{"formula": "MgTi2Ir", "sg": "Fm-3m", "xc": "r2SCAN+SOC", "formation energy [eV per atom]": -0.41}
{"formula": "Sc3Ru2Ni", "sg": "P4/mmm", "xc": "HSE06", "average volume per atom [Å³ per atom]": 16.1}
{"formula": "TaTi3C4", "sg": "Cmmm", "xc": "r²SCAN", "electrical resistivity at 300 K [micro-ohm cm]": 13.8}
{"formula": "MgPb3SnS5", "sg": "R3m", "case": "uniaxial strain ∥ [0001]: -2.4%", "xc": "r2SCAN+SOC", "energy relative to the unstrained structure [meV atom⁻¹]": 2.889, "stress along the uniaxial loading direction (positive for tension) [GPa]": -1.542}